First-principles data

| Crystal | Symmetry | Case | Functional | Remark | Result | experiment |
|---|---|---|---|---|---|---|
| ordered W₀.₇₅Mo₀.₂₅O₃ | P4mm | at a pressure of 16 GPa | DFT (PBEsol) | - | volume 12.8 Å³ per atom | - |
| FePtCo | P3m1 | - | PET-OMat-S (machine-learned potential) | - | lowest optical phonon at the zone centre (negative if imaginary) 67.50 cm⁻¹ | - |
| Ta₅N₆ | P6₃/mcm | uniaxial [11-20] strain of +1%, laterally clamped | DFT (PBE) | - | energy relative to the unstrained cell 1.699 meV/atom; uniaxial stress, positive in tension 5.080 GPa | - |
| cristobalite-like GeSe₂ | I-42d | uniaxial [100] strain of -2.4%, laterally clamped | DFT (LDA) | - | mean electron mass 0.48 electron masses | - |
| GaAlB₂N₄ | P1 | P1 configuration, 54% heteroatomic pairs | PET-MAD-S 1.6 (machine-learned potential) | - | energy of formation -0.96 eV per atom | - |
| B2 CoAl | - | - | MACE-MPA-0 (machine-learned potential) | - | energy of formation -0.61 eV per atom | formation enthalpy = -26.4 kcal/mol, or -0.572 eV/atom (CsCl type) |
| ordered Cd₀.₅Zn₀.₅S | R3m | - | PET-OMAD-S (machine-learned potential) | without LO-TO splitting | top optical phonon 322 cm⁻¹ | - |
| ordered MoS₀.₅Se₁.₅ | P-3m1 | P-3m1 configuration, 20% heteroatomic pairs | DFT (PBE) | doubtful: it includes the strain energy of another functional's geometry | energy relative to the P3m1 order 0.862 meV/atom | - |
| ZrTi2SnS8 | - | sheet, +2% biaxial strain in its plane | DFT (PBEsol) | - | energy relative to the unstrained cell 7.264 meV/atom; mean in-plane stress, positive in tension 1.665 N/m | - |
| Cd₂LiGe | F-43m | - | RPBE | - | density of states within about 0.2 eV of the Fermi level 0.412 states/eV per atom; mean Fermi velocity 9.112 10⁵ m/s | - |
| GaS | - | 2D sheet, biaxial in-plane strain ε = +3.6% | PW91 | - | computed smallest direct gap 1.481 eV | - |
| Er₂Mn₂Rh₃C₄ | Fmmm | - | DFT (PBE) | - | lattice constant a 5.171 Å; lattice constant b 9.657 Å; lattice constant c 10.61 Å | - |